zero-bias junction of FE Hf0.5Zr0.5O2(001) (Pca2_1) with Ti-terminated TiN(111) on both sides, 8 cation planes thick, ordered alloy, rock-salt TiN strained to fit the film, abrupt single-domain model, polarization counted from cubic fluorite, with 1/2 N added for each outermost cation at its top interface | r2SCAN+rVV10 (remark: not checked against measurements; a band edge is near the Fermi level in r2SCAN+rVV10, so carriers may spill into the film; electrons in the film probably pin an interface's barrier; such voltages were far off in lab checks, mostly with the wrong sign) | built-in voltage V_bi (top minus bottom electron barrier, D = 0): 0.13 V
a shorted capacitor of polar (Pca21) HfO2 (111) between Ru(0001) electrodes, 6 cation planes thick, hcp Ru strained to fit the film, abrupt single-domain model, polarization counted from cubic fluorite, with 1/2 O removed and 1/2 F added for each outermost cation at its top interface | r2SCAN+rVV10 (remark: not checked against measurements; such voltages were far off in lab checks, mostly with the wrong sign) | built-in voltage V_bi (top minus bottom electron barrier, D = 0): -0.16 V
a shorted capacitor of polar (Pca21) Hf0.5Zr0.5O2 (001) between W(110) electrodes, 8 cation planes thick, ordered alloy, bcc W strained to fit the film, abrupt single-domain model, polarization counted from cubic fluorite, with 1/2 O added and 1/2 H added for each outermost cation at its top interface | TASK on r2SCAN+rVV10 geometries (remark: not checked against measurements; such voltages were far off in lab checks, mostly with the wrong sign) | built-in voltage V_bi (top minus bottom electron barrier, D = 0): -0.10 V